First-principles data

## Y5SiS4 [I4/m]
DFT (r2SCAN) results
bare intraband plasma frequency ħω_p: 4.96 eV
minimum Drude plasma frequency over polarization directions: 4.74 eV
ħω of the lowest plasmon: 1.77 eV
extent of the optically clear region above the plasmon energy: 0.00 eV
solar absorptance αs (opaque): 47 %
luminous transmittance T_lum for a 10 nm thin film: 62 %